Simulation summary

The reaction O-TaCl2(OH)2* + H2O → O-TaCl(OH)3* + HCl (co-reactant's ligand exchange; following O-H* + TaCl5 → O-TaCl4* + HCl and then O-TaCl4* + H2O → O-TaCl3(OH)* + HCl and then O-TaCl3(OH)* + H2O → O-TaCl2(OH)2* + HCl; the grafted Ta is bonded to one O and one OH of the surface) on α-cristobalite SiO2(101) with 4.9 single silanols per nm² (1.63 nm² cell) was studied in transition-state theory on RPBE//r2SCAN+rVV10 (remark: r2SCAN+rVV10 missed its lab check on barriers; the products lie above the transition state; the saddle may be that of another motion), where its log_10 k(300 °C) for barrier crossing by the adsorbed reactant (k in s⁻¹) equals 10.0 and its log_10 k(400 °C) for barrier crossing by the adsorbed reactant (k in s⁻¹) equals 10.5.
Within harmonic transition-state theory on r2SCAN+rVV10//rev-vdW-DF2, the reaction Ru(chd)(CO)3* → Ru(cyclo[CH2CHCHCHCHCH])(CO)3* + H* on Al-terminated RuAl(100) precovered with 4.3 C2H5 per nm² (1.61 nm² cell, chd: 1,3-cyclohexadiene) (remark: the same calculation in rev-vdW-DF2 missed its lab check on clean surfaces' barriers; the barrier may be too high, as the path starts above the reactants' lowest state; no saddle was found on the path; may be too fast, as any rise to the separated fragments isn't counted) is found to have a base-10 logarithm of the forward reaction rate constant in s⁻¹ at 200 °C of -10.9, a base-10 logarithm of the forward reaction rate constant in s⁻¹ at 300 °C of -6.8, a base-10 logarithm of the forward reaction rate constant in s⁻¹ at 400 °C of -3.9 and a log10(reaction probability per collision from the gas) at 300 °C, site blocking by the layer ignored of -18.2.
Within CCSD(T) with measured sublimation enthalpies and rev-vdW-DF2's formation energy of the solid, the reaction 2 [AlCl3]2(g) + 1/2 [ScCl3]2(g) + 6 H2(g) → Al3Sc(s) + AlCl3(g) + 12 HCl(g) is found to have a ΔH_298K for the reaction of 15.53 eV.
Ir_Si in Ti5Si3(0001) (Si/Ti-terminated, site depth 2.6 Å) was studied in RPBE on rescaled rev-vdW-DF2 geometries (remark: the same calculation in rev-vdW-DF2 missed its lab check on pure metals; not fully relaxed; reference state: run without spin, though it may be magnetic), where its segregation energy E_seg with respect to the same type of site at a depth of 5.1 Å (negative if this site is favoured) equals -0.37 eV.
A Pd-on-Ta substitution in LiNbO3-type lithium tantalate was studied in DFT-HSE06 (remark: less sure for a partly filled d or f shell; a charge may not be stable; the host's gap is unsure), where its (+2/+1) level relative to the valence band maximum equals 1.02 eV, its (+2/+1) level's depth below the conduction band minimum equals 4.41 eV, its (+1/0) level relative to the valence band maximum equals 1.20 eV, its (+1/0) level's depth below the conduction band minimum equals 4.23 eV, its (0/-1) level relative to the valence band maximum equals 1.23 eV and its (0/-1) level's depth below the conduction band minimum equals 4.20 eV.
Within DFT-PBEsol, a random distribution of Hf on the Ru sublattice of Ru (ruthenium) in P6_3/mmc (defect-to-lattice-site ratio 3.1:100) is found to have a ρ_calc of 12.8 g/cm3 and a relative volume difference from the pristine crystal with the same number of sites (uncertain by 0.5 percentage points or more) of 1.4 %.
the third transition state in the aqueous cleavage of the Si-O bond of Si(OSi(OH)3)F2-OSi(OH)3 (a cluster model of SiO2) by HF2⁻ (3 further explicit waters, etchant at 1 mol/L, associative path; at this point: H transfer) was studied in ωB97M-V/SMD//B3LYP-D4, where its Wiberg index of the scissile Si–O bond to the leaving group equals 0.41, its IAO-derived charge of the silicon center equals 1.96 e and its leaving O atom charge (IAO) equals -0.92 e.
Within optB88-vdW on rev-vdW-DF2 geometries, an ordered monolayer of the amine C4H11N (R-NH2 → RNH2*, R = butyl) on unpassivated (110) face of rutile-structured GeO2 (molecules packed at 4.2 per nm², 3 to a cell) (remark: not checked against measurements; sensitive to the slab's thickness; not every molecule is bonded to the surface) is found to have a monolayer formation energy per molecule from the uncoated substrate and the vapor (negative values favorable) of -1.86 eV.
the first transition state in the aqueous cleavage of the Si-N bond of Si(NH2)2(OH)-N(SiH3)2 (a cluster model of silicon nitride) by two HF (3 further explicit waters, etchant at 1 mol/L, its parts already together, associative path; at this point: Si-F forms and H transfer) was studied in B3LYP-D4/C-PCM, where its Si–N_LG distance (LG: leaving group) equals 1.720 Å, its imaginary frequency (absolute value) equals 150 cm^-1, its r(Si–F, forming) equals 2.345 Å and its angle θ between the incipient bond and the bond to the leaving group (LG) equals 85 degrees.
Within rev-vdW-DF2, the reaction NiCp(NO)* → Ni(cyclo[CCHCHCHCH])(NO)* + H* on Al/Ni-terminated NiAl(110) precovered with 3.0 (Cp) per nm² (periodic surface cell of 1.64 square nanometres) (remark: this method missed its lab check on clean surfaces' barriers) is found to have an activation energy from the adsorbed reactant of 1.83 eV.
Within PBEsol on r2SCAN+rVV10 geometries, a slab model of the antipolar orthorhombic Pbca Hf0.5Zr0.5O2 (010) surface (free-standing, 6 cation layers) (indexing cell: 10.0 × 5.2 × 5.1 Å, cation order: alternating Hf/Zr planes, HF coverage: 2 per 51 Å² cell on each face) (remark: not checked against measurements; sensitive to the arrangement of H) is found to have an absolute electrostatic potential energy difference between the vacuum regions on either side of the slab of 0.06 eV.
a regular Si-Si bond near the interface of SiO2 on relaxed Si0.25Ge0.75(001) (0.4 Å into the Si0.25Ge0.75 from interface 1, at a site bonded to 1 Ge + 1 O + 2 Si, Fermi level at the VBM of Si0.25Ge0.75) was studied in DFT-r2SCAN (remark: one site in one model; not checked against measurements), where its formation energy referenced to the neutral as-built site, charge state 0 equals 0.00 eV.
Within DFT-r2SCAN, near-interface Zn_In plus H in an a-HfO2/a-In2O3 stack (a-In2O3 side of interface 1, d = 3.1 Å) (remark: one site in one model; this method missed its lab check) is found to have a length of the O-H bond, charge +2 of 0.985 Å, a ν̃_harm(O-H), charge state +2 of 3351 cm^-1, an anharmonic O-H stretch vibration wavenumber, q = +2 of 3066 cm^-1, a harmonic O–D stretching frequency, charge state +2 of 2439 cm^-1 and an anharmonic fundamental O–²H stretch wavenumber, charge state +2 of 2290 cm^-1.
an NbOI2-type monolayer of NbOFCl (Cl and F on alternate bridges, with the metals paired across Cl) (in a form with no polar shift, on the polar form's lattice) was studied in DFT-PBEsol (remark: not checked against measurements), where its energy change on going from the polar form to this one equals 23.09 meV per 8-atom cell.
Within HSEsol, Al on Si's site next to interstitial H in HfSiO4 in I41/amd (in its lowest form at each charge) (remark: the pair may not be bound; not checked against measurements) is found to have a (0/-2) level relative to the valence band maximum of 5.37 eV, a pressure coefficient of ε(0/-2) − EV of 10 meV/GPa and a linear pressure coefficient of E_CBM − ε(0/-2) of 12 meV/GPa.
Vacancy-mediated vanadium diffusion in ScAl in Pm-3m (occupying the Al lattice site, associated with a missing Al atom) was studied in RPBE on r2SCAN geometries (remark: not checked against measurements), where its impurity–vacancy binding energy (positive if attractive) equals -0.06 eV.